## Ni6CuAgSnPb11 [Pm]
DFT-PBEsol results
formation energy per atom: 0.09 eV atom⁻¹

## RuWO₅ (ruthenium tungsten oxide) [Pmma], (100) surface, 7.7 Å film
HSE03 results
remark: doubtful: it includes the strain energy of another functional's geometry
E_surf: 0.89 J/m^2

## Ag-Al compound Ag₇Al₃ [P1̄], (001) surface, 14.0 Å film
EAM (force field) results
E_surf: 1.15 J/m^2

## (110) Al₂GeSe surface [I4̄2d], 4.1 Å film
PET-OMAD-S+D3(BJ) (machine-learned potential) results
E_surf: 0.82 J/m^2

## InAlSe2 [R3m], (11-20) surface, 5.6 Å film
DFT-PBEsol results
electron affinity χ: 4.07 eV

## Mg-In compound MgIn₂ [C2/c], (001) surface, 13.7 Å film
DFT-r2SCAN results
vacuum work function: 3.96 eV

## Ti-Co-Ni-Pd compound Ti₆Co₂NiPd₃ [Cmmm]
HSE12 results
V/N: 14.0 Å^3/atom

## CuRa₂PoO₆ [Fm3̄m], Sb incorporated on the Po sublattice, 1 in 4
r2SCAN+SOC results
mean density of states in a window of roughly ±0.4 eV centred on EF: 0.351 states/eV per atom

## Sr3NbTi2O9 [P-3m1], N substituting for O (next to 2 Ti), 1 in 27
DFT-PBEsol results
mean density of states in a window of roughly ±0.4 eV centred on EF: 0.164 states/eV per atom

## ordered W₀.₂₅Mo₁.₇₅N [Pmm2], neutral W on the Mo site (site 7 of 7), 24-atom cell, from the pure elements
DFT (LDA) results
remark: doubtful: it includes the strain energy of another functional's geometry
formation energy E_f: 0.33 eV

## TiPtSe₄ (titanium platinum selenide) [C2/m], two-dimensional (2D) nanosheet, 3 layers
r2SCAN+rVV10+SOC results
valence band maximum below the vacuum level: 5.47 eV

## MoW₂Ge₂Si₄ [I4mm], neutral W on the Ge site (next to 4 Mo, 5 Si and 1 W), 36-atom cell
BEEF-vdW results
mean density of states in a window of roughly ±0.4 eV centred on EF: 0.271 states/eV per atom

## Sb3AsS6 [Pmc21], sheet, 2 layers
rVV10 results
average nearest-neighbor distance ⟨dNN⟩: 2.489 angstrom
thickness between the outermost atoms: 11.00 angstrom
avg. interlayer spacing: 5.968 angstrom

## Nb3ReSe8 [Cm]
DFT-r2SCAN results
mean density of states in a window of roughly ±0.4 eV centred on EF: 0.271 states/eV per atom
spin polarization P close to the Fermi level: -25.57 %
maximum local spin moment: 0.533 μB

## A15 Mo₃Ge, W incorporated on the Mo sublattice, 1 in 24
TASK results
mean density of states in a window of roughly ±0.4 eV centred on EF: 0.458 states/eV per atom

## Ba-Zn-Bi compound BaZn₂Bi₂ [P3̄m1], (101̄1) surface, 10.8 Å film
DFT-PBEsol results
E_surf: 0.27 J/m^2

## Ba3Au [Cmcm]
r2SCAN+rVV10 results
mean density of states in a window of roughly ±0.2 eV centred on EF: 1.207 states/eV per atom

## Ni₂AlO₄ (nickel aluminum oxide) [I4₁/amd], Zn incorporated on the Al sublattice, 1 in 4
DFT-PBEsol results
energy of substitution: 3.39 eV

## MgLa2Rh3Ge4 [P-4m2], neutral Rh vacancy (5-fold site), 30-atom cell, from the pure elements
optB88-vdW results
remark: doubtful: it includes the strain energy of another functional's geometry
formation energy E_f: 1.23 eV

## Ta-Mo compound Ta₂Mo₅ [I4/mmm], (001) surface, 11.1 Å film
DFT-r2SCAN results
E_surf: 4.01 J/m^2

## Ba₃Ga₂Ge₂ (barium gallium germanide) [Immm], Sn incorporated on the Ga sublattice, 1 in 10
r2SCAN+rVV10 results
mean density of states in a window of roughly ±0.4 eV centred on EF: 0.376 states/eV per atom

## Pd-Ag-Cu-Sn compound PdAgCu₄Sn₂ [Pm], neutral Sn on the Cu site (site 1 of 4), 32-atom cell, from the pure elements
DFT-r2SCAN results
formation energy E_f: 0.86 eV

## ordered SrTa₀.₅Nb₀.₅O₃ [P4/mmm]
MS2 results
mean density of states in a window of roughly ±0.4 eV centred on EF: 0.242 states/eV per atom

## MgLa₂P₂ (magnesium lanthanum phosphide) [P4/mbm]
DFT-HSE06 results
remark: doubtful: it includes the strain energy of another functional's geometry
formation energy per atom: -1.33 eV atom⁻¹

## Tl₃FeCl₅ (thallium iron chloride) [Fmmm]
DFT-PBEsol results
calculated largest energy gap near the Fermi level: 1.294 eV
calculated occupied-unoccupied gap: 0.000 eV

## W₇Mo₂Nb₁₂Hf₇C₂₁ [P1], close pair
rev-vdW-DF2 results
mean density of states in a window of roughly ±0.4 eV centred on EF: 0.318 states/eV per atom

## Au-Ag-Sn compound Au₄Ag₃Sn₂ [C2/m], (100) surface, 4.4 Å film
SG4 results
remark: doubtful
mean density of states in a window of roughly ±0.2 eV centred on EF: 0.513 states/eV per atom

## Sc-Cu-Ga compound Sc₃Cu₆Ga₅ [C2/m], neutral missing Cu atom (next to 5 Cu, 4 Ga and 2 Sc), 28-atom cell
DFT-PBEsol results
mean density of states in a window of roughly ±0.4 eV centred on EF: 0.517 states/eV per atom

## ordered La₄SbSe₂.₅S₀.₅ [Cm], far pair
optPBE-vdW results
mean density of states in a window of roughly ±0.4 eV centred on EF: 0.637 states/eV per atom

## V₂MoSi₂ (vanadium molybdenum silicide) [P4/mbm]
vdW-DF results
mean density of states in a window of roughly ±0.4 eV centred on EF: 0.817 states/eV per atom

## WTa₄C₂N₃ [P3m1], vanadium incorporated on the Ta sublattice (site 2 of 4), 1 in 16
DFT-PBEsol results
mean density of states in a window of roughly ±0.4 eV centred on EF: 0.304 states/eV per atom

## BaPdGe2 [R-3m]
MACE-MPA-0 (machine-learned potential) results
formation energy per atom: -0.62 eV atom⁻¹